First-principles data

[TASK] single oxygen vacancy with an added NH unit near the amorphous Al₂O₃/amorphous SiO₂ heterointerface, 0.6 Å into the amorphous Al2O3 from interface 1 (remark: one site in one model; one charge is only metastable; the glass itself may hold the carrier; the same calculation in HSE06 missed its lab check): transition level above valence band of amorphous Al2O3 (+2/+1) = -0.95 eV